DFT results

PtSn2Ta2S10 (P-3m1) by rev-vdW-DF2 => crystal density 5.961 g cm⁻³, average nearest-neighbor distance ⟨d_NN⟩ 2.503 Å, unit-cell parameter a 3.531 Å, lattice constant c 28.76 Å, mean Ta-site bond distance (CN = 6) 2.509 Å
Pb3HgS4 (P-43m) by DFT-r2SCAN (remark: doubtful: the gap is so narrow that the bands may be inverted) => effective mass of electrons 0.25 m_e